Computed values

HSE06 run on RbBiO3 [Cmcm] finished: volume = 16.1 Å³ per atom